Computed values

Task: estimate the MACE-MPA-0 (machine-learned potential) result for HfNb₂CN₂ (I4mm, tetragonal) (remark: without LO-TO splitting).
Answer: top optical phonon 573 cm-1

Task: estimate the LDA+SOC result for Ti₃Rh (Pm3̄m, cubic).
Answer: density of states within about 0.2 eV of the Fermi level 1.856 states/eV per atom